Computed values

- the gas-phase dissociation Ta(SiMe3)Cl4 → TaCl4 + SiMe3: B2GP-PLYP-D3(BJ)//ωB97X-D3(BJ) (remark: not checked against measurements) bond dissociation energy at 0 K 2.29 eV
- the gas-phase dissociation TeH(vinyl) → Te(vinyl) + H: CCSD(T)//ωB97X-D3(BJ) (remark: not checked against measurements) bond dissociation energy at 0 K 2.66 eV
- gas-phase dissociation BCl3(NHMe2) → BCl3 + HNMe2: B2GP-PLYP-D3(BJ)//ωB97X-D3(BJ) (remark: not checked against measurements) bond dissociation energy at 0 K 1.36 eV
- H atom loss from gaseous MoH2F3 to form MoHF3: r2SCAN-D4//ωB97X-D3(BJ) (remark: not checked against measurements) bond dissociation energy at 0 K 1.79 eV
- the gas-phase dissociation SbCl3(NH3) → SbCl3 + NH3: r2SCAN-D4//ωB97X-D3(BJ) (remark: not checked against measurements) bond dissociation energy at 0 K 0.43 eV
- F atom loss from gaseous SiFBrI to form SiBrI: B2GP-PLYP-D3(BJ)//ωB97X-D3(BJ) (remark: not checked against measurements) bond dissociation energy at 0 K 4.68 eV
- Ag–N2 bond cleavage in gas-phase Ag(N2): ωB97M-V//ωB97X-D3(BJ) (remark: not checked against measurements) bond dissociation energy at 0 K 0.00 eV
- CH3CHFCH3(g) dissociating to CH3CHF(g) and CH3(g), parent molecule: 2-fluoropropane: CCSD(T)//ωB97X-D3(BJ) (remark: not checked against measurements) bond dissociation energy at 0 K 3.89 eV
- NbF5(OH2)(g) dissociating to NbF5(g) and H2O(g): B2GP-PLYP-D3(BJ)//ωB97X-D3(BJ) (remark: not checked against measurements) bond dissociation energy at 0 K 0.80 eV
- gas-phase dissociation ZrEt → Zr + C2H5: PBE0-D3(BJ)//ωB97X-D3(BJ) (remark: not checked against measurements; a ground state's spin is unsure; an atom's spin-orbit lowering may be too small) bond dissociation energy at 0 K 2.48 eV
- Al(OAc)3(g) dissociating to Al(OAc)2(g) and OAc(g): B2GP-PLYP-D3(BJ)//ωB97X-D3(BJ) (remark: not checked against measurements) bond dissociation energy at 0 K 5.97 eV
- the gas-phase dissociation SiHF3 → SiHF2 + F: ωB97M-V//ωB97X-D3(BJ) (remark: not checked against measurements) bond dissociation energy at 0 K 7.00 eV
- O atom loss from gaseous AsO(OH) to form As(OH): r2SCAN-D4//ωB97X-D3(BJ) (remark: not checked against measurements) bond dissociation energy at 0 K 5.61 eV
- gas-phase dissociation SiMe2Et → SiMeEt + CH3: B2GP-PLYP-D3(BJ)//ωB97X-D3(BJ) (remark: not checked against measurements) bond dissociation energy at 0 K 2.67 eV
- gas-phase dissociation HfCl3(Me-amd) → HfCl2(Me-amd) + Cl, Me-amd: N,N'-dimethylacetamidinato: r2SCAN-D4//ωB97X-D3(BJ) (remark: not checked against measurements) bond dissociation energy at 0 K 5.19 eV
- the gas-phase dissociation VO2 → VO + O: PBE0-D3(BJ)//ωB97X-D3(BJ) (remark: not checked against measurements) bond dissociation energy at 0 K 5.17 eV
- WO(OH)(g) dissociating to WO(g) and OH(g): PBE0-D3(BJ)//ωB97X-D3(BJ) (remark: not checked against measurements; a ground state's spin is unsure) bond dissociation energy at 0 K 4.99 eV
- the gas-phase dissociation Co(allyl)(CO)2 → Co(CO)2 + allyl: r2SCAN-D4//ωB97X-D3(BJ) (remark: not checked against measurements) bond dissociation energy at 0 K 2.79 eV
- gas-phase dissociation Rh(Me-amd)(cod) → Rh(cod) + Me-amd, Me-amd: N,N'-dimethylacetamidinato, cod: 1,5-cyclooctadiene: ωB97M-V//ωB97X-D3(BJ) (remark: not checked against measurements) bond dissociation energy at 0 K 3.81 eV
- the gas-phase dissociation Ta(NtBu)(NMe2)3 → Ta(NMe2)3 + NtBu: ωB97M-V//ωB97X-D3(BJ) (remark: not checked against measurements) bond dissociation energy at 0 K 6.14 eV
- gas-phase dissociation SiMe2I2 → SiMeI2 + CH3: r2SCAN-D4//ωB97X-D3(BJ) (remark: not checked against measurements) bond dissociation energy at 0 K 3.44 eV
- gas-phase dissociation Re(O)Me → ReMe + O: B2GP-PLYP-D3(BJ)//ωB97X-D3(BJ) (remark: not checked against measurements; includes a large, rough spin-orbit shift) bond dissociation energy at 0 K 6.66 eV
- gas-phase dissociation Rh(EtCp)(C2H4)2 → Rh(C2H4)2 + EtCp: ωB97M-V//ωB97X-D3(BJ) (remark: not checked against measurements) bond dissociation energy at 0 K 3.35 eV
- gas-phase dissociation Zr(OiPr)4 → Zr(OiPr)3 + OiPr: PBE0-D3(BJ)//ωB97X-D3(BJ) (remark: not checked against measurements) bond dissociation energy at 0 K 4.78 eV
- the gas-phase dissociation NHMe → CH3 + NH, parent molecule: methylaminyl radical: PBE0-D3(BJ)//ωB97X-D3(BJ) (remark: not checked against measurements) bond dissociation energy at 0 K 3.36 eV
- O atom loss from gaseous NiO2 to form NiO: ωB97M-V//ωB97X-D3(BJ) (remark: not checked against measurements; a ground state's spin is unsure) bond dissociation energy at 0 K 3.00 eV
- gas-phase dissociation Hf(MeCp)2Me(OMe) → Hf(MeCp)2Me + OCH3: B2GP-PLYP-D3(BJ)//ωB97X-D3(BJ) (remark: not checked against measurements) bond dissociation energy at 0 K 4.74 eV
- gas-phase dissociation GaH3(thf) → GaH2(thf) + H, thf: tetrahydrofuran: r2SCAN-D4//ωB97X-D3(BJ) (remark: not checked against measurements) bond dissociation energy at 0 K 3.43 eV
- H atom loss from gaseous AlHCl to form AlCl: r2SCAN-D4//ωB97X-D3(BJ) (remark: not checked against measurements) bond dissociation energy at 0 K 1.75 eV
- C atom loss from gaseous C2F to form CF, parent molecule: fluoroethynyl radical: PBE0-D3(BJ)//ωB97X-D3(BJ) (remark: not checked against measurements) bond dissociation energy at 0 K 5.45 eV
- F atom loss from gaseous C2H5F to form C2H5, parent molecule: fluoroethane: PBE0-D3(BJ)//ωB97X-D3(BJ) (remark: not checked against measurements) bond dissociation energy at 0 K 4.69 eV
- the gas-phase dissociation Hf(NH2)(NMe2)2 → Hf(NH2)(NMe2) + NMe2: r2SCAN-D4//ωB97X-D3(BJ) (remark: not checked against measurements) bond dissociation energy at 0 K 4.04 eV